Computed values

Sn₂AuIrZr₂ (R3m) | PBEsol | computed bandgap: 1.16 eV
GeSi2N4 (Cc), C substituting for N (site 4 of 4), 1 in 16 | PW91 (remark: doubtful: it includes the strain energy of another functional's geometry) | ΔE_sub: 2.95 eV
orthorhombic dicobalt silicide (100) surface, d_slab = 4.8 Å | PBEsol | total magnetic moment per atom: 0.63 Bohr magnetons per atom
Zn₅S₃Se₂ (112̄0) surface (R3m), d_slab = 3.9 Å | PBE | electron affinity χ: 3.27 eV
3R-NbS2 (R3m), Cl substituting for S (site 1 of 2), 7.14% Cl | GFN1-xTB (tight binding) | electronic density of states near the Fermi level (within about 0.4 eV): 0.893 states/eV per atom
ScYN₂ (110) surface (P4/mmm), d_slab = 9.4 Å | PBE | electron affinity χ: 3.03 eV
AlCuCo (112̄0) surface (P3m1), d_slab = 6.7 Å | EAM (force field) | specific surface energy: 1.61 J m⁻²
B2 PdAl (Pm-3m), (110) surface, 8.6 Å film | optB88-vdW | work function: 4.69 eV
Ta2NbCN2 (Amm2), (010) surface, 13.7 Å film | PBEsol | specific surface energy: 3.58 J m⁻²
SnHfS₂Se₂ (Cm) | LDA | heat of formation: -0.97 eV atom⁻¹
GeCrTe₃, germanium-site aluminum (Al_Ge) in a sheet, 1-in-6 replacement | PBE (remark: doubtful: the moment doesn't fit the electron count, so bands are partly filled on this k-mesh) | net spin magnetization integrated over the cell: 18 μB | largest single-site spin moment (m_max): 3.044 μB
Ga₃PtY (I4̄m2), neutral antisite platinum on the gallium sublattice (Pt_Ga) (5-fold site), 25 atoms/cell | LDA | electronic density of states near the Fermi level (within about 0.4 eV): 0.432 states/eV per atom